Computed values

Mn5Si3B (#193) by r2SCAN → mean atomic volume 11.4 Å³ per atom
SrPtO3 (#62) by r2SCAN → mean atomic volume 12.7 Å³ per atom
Sr4MnRh4Cu (#10) by r2SCAN → mean atomic volume 29.1 Å³ per atom
Mn4CoBi2 (#140) by r2SCAN → mean atomic volume 19.0 Å³ per atom
CoPt2Cu (#166) by r2SCAN → mean atomic volume 13.6 Å³ per atom
Ti6PoS14 (#148) by HSE06+D3 → mean atomic volume 20.9 Å³ per atom
RbKPdTeO5 (P-1) by r2SCAN → mean atomic volume 19.5 Å³ per atom
Zn15Os(CO3)16 (#148) by r2SCAN → mean atomic volume 9.3 Å³ per atom